Simulation summary

At the r²SCAN level, monoclinic CaNaBO3 (space group C2/m) shows an electronic contribution to the dielectric constant of 2.70, a lowest optical phonon frequency ω_opt(Γ) of -91 cm⁻¹ and a top of the phonon spectrum at Γ with the LO–TO correction applied of 1378 cm⁻¹.
According to r²SCAN, tetragonal ScP2O6F (space group I-42d) has an electronic contribution to the dielectric constant of 2.56, a lowest optical phonon frequency ω_opt(Γ) of 62 cm⁻¹ and a top of the phonon spectrum at Γ with the LO–TO correction applied of 1335 cm⁻¹.
According to r²SCAN, tetragonal Rb2HgF4 (rubidium mercury fluoride) (space group I4/mmm) has an electronic contribution to the dielectric constant of 2.37, a wavenumber of the softest optical phonon of -15 cm⁻¹ and a top of the phonon spectrum at Γ with the LO–TO correction applied of 424 cm⁻¹.
According to r²SCAN, pyrargyrite silver thioantimonite has an electronic contribution to the dielectric constant of 7.91, a lowest optical phonon frequency ω_opt(Γ) of 15 cm⁻¹ and a top of the phonon spectrum at Γ with the LO–TO correction applied of 335 cm⁻¹.
According to r²SCAN, orthorhombic K2CuP (potassium copper phosphide) (space group Cmcm) has an electronic contribution to the dielectric constant of 5.79.
At the r²SCAN level, epsilon-VO(PO4) (space group Cc) shows an electronic contribution to the dielectric constant of 4.25, a lowest optical phonon frequency ω_opt(Γ) of 107 cm⁻¹, a top of the phonon spectrum at Γ with the LO–TO correction applied of 1202 cm⁻¹ and a mean polar phonon frequency of 347 cm⁻¹.
At the r²SCAN level, monoclinic As4Te3S3 (space group Pc) shows an electronic contribution to the dielectric constant of 10.83.
At the r²SCAN level, cubic Cs2LiInF6 (cesium lithium indium fluoride) (space group Fm-3m) shows an electronic contribution to the dielectric constant of 2.36, a lowest optical phonon frequency ω_opt(Γ) of 85 cm⁻¹ and a top of the phonon spectrum at Γ with the LO–TO correction applied of 455 cm⁻¹.
At the r²SCAN level, monoclinic TlAgHfTe3 (thallium silver hafnium telluride) (space group P2_1/m) shows an electronic contribution to the dielectric constant of 11.68, a wavenumber of the softest optical phonon of 26 cm⁻¹, a top of the phonon spectrum at Γ with the LO–TO correction applied of 177 cm⁻¹, a refractive index for light polarised along the slowest principal axis of 3.71 and a mean Born dynamical charge on Tl of 2.52 e.
According to r²SCAN, Ca2TiGeO6 (space group P21/c) has an electronic contribution to the dielectric constant of 4.76, a lowest optical phonon frequency ω_opt(Γ) of 106 cm⁻¹, a top of the phonon spectrum at Γ with the LO–TO correction applied of 824 cm⁻¹, a lowest polar phonon frequency of 106 cm⁻¹ and a Δn(0) of 2.06.
At the r²SCAN level, orthorhombic YSI (space group Pmmn) shows an electronic contribution to the dielectric constant of 4.41.
At the r²SCAN level, trigonal Ra2SrI6 (radium strontium iodide) (space group P-3m1) shows an electronic contribution to the dielectric constant of 3.53.